First-principles data

crystal & symmetry & experiment & method & result \\
\hline
RbIn$_{9}$As$_{8}$Te$_{2}$ & P4$_{2}$/mmc & - & r²SCAN+rVV10 & volumetric mass density 5.48 g/cm3; formation energy ΔE$_{cp}$ relative to the most competing phases 11 meV per atom; cohesive energy 3.16 eV atom⁻¹ \\
V$_{5}$B$_{6}$ & Cmmm & - & r2SCAN meta-GGA & volumetric mass density 5.60 g/cm3; formation energy ΔE$_{cp}$ relative to the most competing phases 6 meV per atom; Fermi-level density of states 0.36 per eV per atom \\
Fe & P2/m & Fe (Im-3m): density = 7.87 g/cm³ (at STP), cohesive energy = 416.3 kJ/mol (enthalpy of atomization) & r2SCAN meta-GGA & volumetric mass density 7.74 g/cm3; formation energy ΔE$_{cp}$ relative to the most competing phases 75 meV per atom; cohesive energy 4.59 eV atom⁻¹; Fermi-level density of states 0.65 per eV per atom \\
KNa$_{3}$Pb$_{4}$Te$_{2}$Se$_{4}$ & R$\bar{3}$m & - & r²SCAN+rVV10 & volumetric mass density 5.94 g/cm3; formation energy ΔE$_{cp}$ relative to the most competing phases 61 meV per atom; cohesive energy 3.14 eV atom⁻¹ \\
hcp Au & P6$_{3}$/mmc & Au (Fm-3m): density = 19.3 g/cm³ (pure); Au (fcc, Fm-3m): cohesive energy = 3.81 eV per atom & r²SCAN+rVV10 & volumetric mass density 18.96 g/cm3; formation energy ΔE$_{cp}$ relative to the most competing phases 4 meV per atom; cohesive energy 3.81 eV atom⁻¹; Fermi-level density of states 0.28 per eV per atom \\
ZnMn(BO$_{3}$)$_{2}$ & R$\bar{3}$ & - & r²SCAN+rVV10 & volumetric mass density 4.58 g/cm3; cohesive energy 5.75 eV atom⁻¹ \\
Tl$_{3}$VO$_{4}$ & P6$_{3}$ & - & r2SCAN meta-GGA & volumetric mass density 7.02 g/cm3; formation energy ΔE$_{cp}$ relative to the most competing phases -42 meV per atom; cohesive energy 4.47 eV atom⁻¹ \\
2H-ZnS & - & density = 4.09 g/cm³ (wurtzite 2H, X-ray density); ZnS (phase not stated): cohesive energy = 3.16 eV per atom & r²SCAN+rVV10 & volumetric mass density 4.18 g/cm3; formation energy ΔE$_{cp}$ relative to the most competing phases -568 meV per atom; cohesive energy 3.34 eV atom⁻¹ \\
Na$_{3}$VO$_{4}$ & P$\bar{1}$ & Na3VO4 (cubic): density = 2.722 g/cm³ & r2SCAN meta-GGA & volumetric mass density 2.90 g/cm3; formation energy ΔE$_{cp}$ relative to the most competing phases 8 meV per atom; cohesive energy 4.74 eV atom⁻¹ \\
Ba2HfZrO6 & Fm-3m & - & r2SCAN meta-GGA & volumetric mass density 7.22 g/cm3; formation energy ΔE$_{cp}$ relative to the most competing phases 0 meV per atom; cohesive energy 6.94 eV atom⁻¹ \\
NaAlSe$_{2}$ & C2/c & - & r²SCAN+rVV10 & volumetric mass density 3.53 g/cm3; formation energy ΔE$_{cp}$ relative to the most competing phases -56 meV per atom; cohesive energy 3.78 eV atom⁻¹ \\
MoFe$_{6}$As$_{4}$ & I4mm & - & r2SCAN meta-GGA & volumetric mass density 6.31 g/cm3; formation energy ΔE$_{cp}$ relative to the most competing phases 166 meV per atom; cohesive energy 4.06 eV atom⁻¹; Fermi-level density of states 0.55 per eV per atom \\